{"formula": "benzaldehyde adsorbed on Mo(110), with half a layer of O in threefold hollows (2×1)", "case": "intact molecule, surface coverage 0.89 nm^-2", "xc": "r2SCAN+rVV10", "shortest bond from adsorbate C to surface Mo [Å]": 2.25, "shortest bond from adsorbate O to surface Mo [Å]": 2.10, "largest Δd(C-O) on adsorption [Å]": 0.197, "largest Δd(C-H) on adsorption [Å]": -0.022, "maximum change in C–C bond length upon adsorption [Å]": 0.018}